Calculated properties

formula  symmetry  theory  result
PtAgAu  P3m1  r²SCAN  orbital-resolved DOS at EF for Pt 5d (eV⁻¹ per Pt atom) 0.62; orbital-resolved DOS at EF for Ag 4d (eV⁻¹ per Ag atom) 0.044; orbital-resolved DOS at EF for Au 5d (eV⁻¹ per Au atom) 0.078
CrRh2S4 (chromium rhodium sulfide)  P4_122  r²SCAN  orbital-resolved DOS at EF for Cr 3d (eV⁻¹ per Cr atom) 0.35; orbital-resolved DOS at EF for Rh 4d (eV⁻¹ per Rh atom) 0.77; orbital-resolved DOS at EF for S 3p (eV⁻¹ per S atom) 0.28
Y2Zn2Sn intermetallic  P4/mbm  r²SCAN  orbital-resolved DOS at EF for Y 4d (eV⁻¹ per Y atom) 0.51; orbital-resolved DOS at EF for Zn 3d (eV⁻¹ per Zn atom) 0.009; orbital-resolved DOS at EF for Sn 5s (eV⁻¹ per Sn atom) 0.018; orbital-resolved DOS at EF for Sn 5p (eV⁻¹ per Sn atom) 0.15
V5GeB2  I4/mcm  r²SCAN  orbital-resolved DOS at EF for V 3d (eV⁻¹ per V atom) 0.64; orbital-resolved DOS at EF for Ge 4s (eV⁻¹ per Ge atom) 0.010; orbital-resolved DOS at EF for Ge 4p (eV⁻¹ per Ge atom) 0.032; orbital-resolved DOS at EF for B 2p (eV⁻¹ per B atom) 0.054
Ba3CaIr2O9  P-3m1  r²SCAN  orbital-resolved DOS at EF for Ba 5d (eV⁻¹ per Ba atom) 0.025; orbital-resolved DOS at EF for Ca 3d (eV⁻¹ per Ca atom) 0.016; orbital-resolved DOS at EF for Ir 5d (eV⁻¹ per Ir atom) 0.61; orbital-resolved DOS at EF for O 2p (eV⁻¹ per O atom) 0.12
EuIr4B4 (europium iridium boride)  P4_2/n  r²SCAN  orbital-resolved DOS at EF for Eu 5d (eV⁻¹ per Eu atom) 0.35; orbital-resolved DOS at EF for Eu 4f (eV⁻¹ per Eu atom) 1.70; orbital-resolved DOS at EF for Ir 5d (eV⁻¹ per Ir atom) 0.66; orbital-resolved DOS at EF for B 2p (eV⁻¹ per B atom) 0.16
Ba3Pt2ScO9  P-3m1  r²SCAN  orbital-resolved DOS at EF for Ba 5d (eV⁻¹ per Ba atom) 0.086; orbital-resolved DOS at EF for Pt 5d (eV⁻¹ per Pt atom) 1.52; orbital-resolved DOS at EF for Sc 3d (eV⁻¹ per Sc atom) 0.055; orbital-resolved DOS at EF for O 2p (eV⁻¹ per O atom) 0.54
FeIr2  I4/mmm  r²SCAN  orbital-resolved DOS at EF for Fe 3d (eV⁻¹ per Fe atom) 0.60; orbital-resolved DOS at EF for Ir 5d (eV⁻¹ per Ir atom) 0.89